Calculated properties

Ba₃B₆O₁₁F₂ (P2₁), neutral Ba vacancy, under Ba-rich growth conditions, 2a site at x = 0.44, y = 0.15, z = 0.96 by r²SCAN -> ΔM_tot 0.0 μB
Sr7Bi3O2 (I4/mmm), (001) surface, ending in SrBi over O and, on the other side, ending in O over 2 Sr by r²SCAN+rVV10 -> averaged surface energy E_surf 0.46 J/m^2, mean surface stress (f_xx + f_yy)/2 (tension positive) 0.9 N/m
calcium magnesium pyrophosphate (CaMgP₂O₇) (P1̄) by r²SCAN with HSE06 band edges (remark: only lower bounds) -> E_C − E_F at the n-type dopability limit 2.31 eV
rock-salt SnSb (Fm-3m), (100) surface, ending in SnSb over SnSb by r²SCAN+rVV10 -> perpendicular relaxation of the outermost tin atoms away from the slab's central plane -0.13 Å, perpendicular relaxation of the outermost antimony atoms away from the slab's central plane -0.01 Å
YAl2Si2 (P-3m1), (0001) surface, ending in Al over Si by r²SCAN -> γ_surf 0.88 J/m^2
Cd4ZnTe5 (R3m), Li on Cd's site, site 3a at 0 0 0.4, in the growth that favours it most by r²SCAN+rVV10 with HSE06 band edges (remark: further charges may be stable) -> midgap formation energy 0.10 eV
PrLiO₂ (P2₁/c), O vacancy, on the 4e position, fractional coordinates 0.07, 0.63, 0.8 by HSE (remark: 4f levels left out) -> charge-state transition level (+1/+2) referenced to the VBM 2.91 eV, charge-state transition level (+1/+2) under the CBM 2.05 eV, charge-state transition level (0/+1) referenced to the VBM 3.73 eV, charge-state transition level (0/+1) under the CBM 1.23 eV, charge-state transition level (-1/0) referenced to the VBM 4.63 eV, charge-state transition level (-1/0) under the CBM 0.33 eV
NbSn₂MnO₈ (Cmmm), (100)-oriented surface, 2 O termination above MnSn₂NbO₄ by r²SCAN+U -> γ_surf 0.93 J/m^2
double perovskite barium magnesium tungstate (Fm3̄m), Nb substituting for W by HSE (remark: further charges may be stable) -> charge-state transition level (0/+1) referenced to the VBM 0.52 eV, charge-state transition level (0/+1) under the CBM 3.80 eV, charge-state transition level (-1/0) referenced to the VBM 0.68 eV, charge-state transition level (-1/0) under the CBM 3.64 eV
TiZrTe₄ (P2/m) by r²SCAN+rVV10 -> basal spacing of the crystal 6.66 Å, minimum interatomic separation between neighbouring layers 3.87 Å
SrO2 (I4/mmm), neutral O vacancy, O-rich by r²SCAN -> formation energy before relaxation 1.14 eV, ΔM_tot 0.0 μB
TaCoSr₂O₆ (Fm3̄m), Ti substituting for Ta, optimal growth conditions for forming the defect by r²SCAN with HSE06 band edges (remark: further charges may be stable) -> midgap formation energy 0.24 eV
brownmillerite In₂Sr₂O₅ by r²SCAN -> calculated smallest direct band-gap energy E_g,dir 1.47 eV
ZrRhSb (F-43m), Ge on Sb's site by HSE -> charge-state transition level (-1/0) referenced to the VBM 0.03 eV, charge-state transition level (-1/0) under the CBM 1.51 eV
Y₂BaSi₂O₇F₂ (P1̄), Si vacancy, 2i position, fractional coordinates 0.27, 0.93, 0.22 by r²SCAN with HSE06 band edges (remark: further charges may be stable) -> charge-state transition level (-4/-2) referenced to the VBM 3.53 eV, charge-state transition level (-4/-2) under the CBM 3.40 eV
Pd₂Mg₅ (P6₃/mmc), (101̄0)-oriented surface, a half-occupied layer of Mg termination above Mg by r²SCAN -> perpendicular relaxation of the outermost magnesium atoms away from the slab's central plane -0.07 Å